Calculations on orthorhombic TeSe (Pmmn, no. 59) with r²SCAN+rVV10 yield a mean atoms-in-molecules (AIM) charge on Te of 0.34 e and a mean atoms-in-molecules (AIM) charge on Se of -0.34 e.
With r2SCAN, we obtain for Y3Zn3Ga8 (Immm) a mean atoms-in-molecules (AIM) charge on Y of 1.57 e, a mean atoms-in-molecules (AIM) charge on Zn of -0.22 e and a mean atoms-in-molecules (AIM) charge on Ga of -0.50 e.
With r2SCAN, we obtain for orthorhombic ordered Ba0.5Ca0.5Si2 (Pbam, no. 55) a mean atoms-in-molecules (AIM) charge on Ba of 1.23 e, a mean atoms-in-molecules (AIM) charge on Ca of 1.31 e and a mean atoms-in-molecules (AIM) charge on Si of -0.63 e.
Calculations on Ti9NbAl2 (P4/mmm) with r2SCAN yield a mean atoms-in-molecules (AIM) charge on Ti of 0.49 e, a mean atoms-in-molecules (AIM) charge on Nb of -1.65 e and a mean atoms-in-molecules (AIM) charge on Al of -1.38 e.
Calculations on tetragonal VZrGe (P4/nmm, no. 129) with r2SCAN yield a mean atoms-in-molecules (AIM) charge on Zr of 1.29 e, a mean atoms-in-molecules (AIM) charge on V of 0.53 e and a mean atoms-in-molecules (AIM) charge on Ge of -1.82 e.
With r2SCAN, we obtain for rhombohedral AgPt2Ni (R-3m, no. 166) a mean atoms-in-molecules (AIM) charge on Ni of 0.48 e, a mean atoms-in-molecules (AIM) charge on Pt of -0.32 e and a mean atoms-in-molecules (AIM) charge on Ag of 0.16 e.
With r2SCAN, we obtain for rhombohedral KRaYB2O6 (R3m, no. 160) a mean atoms-in-molecules (AIM) charge on K of 0.85 e, a mean atoms-in-molecules (AIM) charge on Ra of 1.66 e, a mean atoms-in-molecules (AIM) charge on Y of 2.28 e, a mean atoms-in-molecules (AIM) charge on B of 2.40 e and a mean atoms-in-molecules (AIM) charge on O of -1.60 e.
With r²SCAN+U, we obtain for Na3TiCl6 (P21/c) a mean atoms-in-molecules (AIM) charge on Na of 0.89 e, a mean atoms-in-molecules (AIM) charge on Ti of 1.95 e and a mean atoms-in-molecules (AIM) charge on Cl of -0.77 e.
Calculations on rhombohedral BeAcH5 (R-3c, no. 167) with r2SCAN yield a mean atoms-in-molecules (AIM) charge on Ac of 2.07 e, a mean atoms-in-molecules (AIM) charge on Be of 1.63 e and a mean atoms-in-molecules (AIM) charge on H of -0.74 e.
With r2SCAN, we obtain for tetragonal Ga2Hf2Sc (P4/mbm, no. 127) a mean atoms-in-molecules (AIM) charge on Sc of 1.39 e, a mean atoms-in-molecules (AIM) charge on Hf of 1.01 e and a mean atoms-in-molecules (AIM) charge on Ga of -1.70 e.
With r²SCAN+rVV10, we obtain for Na2Ga2Te3Se (C2) a mean atoms-in-molecules (AIM) charge on Na of 0.85 e, a mean atoms-in-molecules (AIM) charge on Ga of 0.83 e, a mean atoms-in-molecules (AIM) charge on Te of -0.79 e and a mean atoms-in-molecules (AIM) charge on Se of -0.98 e.
Calculations on Co2Ti3V(PO4)6 (P1) with r²SCAN+U yield a mean atoms-in-molecules (AIM) charge on Co of 1.45 e, a mean atoms-in-molecules (AIM) charge on Ti of 2.41 e, a mean atoms-in-molecules (AIM) charge on V of 2.08 e, a mean atoms-in-molecules (AIM) charge on P of 3.91 e and a mean atoms-in-molecules (AIM) charge on O of -1.49 e.